Simulation summary

1. C2F6Se in P2_1/m, P = 3 GPa: mBEEF theoretical smallest direct gap 3.448 eV
2. AlLaCl6 in C2: HSE06+D3 (remark: doubtful: two programs disagree under rev-vdW-DF2) theoretical smallest direct gap 5.855 eV
3. Ag2KPCl6 in R3, biaxially strained by +2% in the (0001) plane: rSCAN theoretical smallest direct gap 2.951 eV
4. InAlCuAgS4 in I-4: GGA-PBEsol theoretical smallest direct gap 0.447 eV